Simulation summary

According to HSE, nitrogen substituting for sulfur (NS) in monoclinic Ag5 Ba2 La1 S6 (C2/m) (site 4i at 0.13 0 0.45) has a transition level above valence band (+1/-1) of 0.47 eV and a transition level below conduction band (+1/-1) of 1.78 eV.